Computed values

formula  symmetry  case  method  ionization energy [eV]
Ag2BiIO6  R-3  (01-12) surface  r2SCAN+rVV10  6.04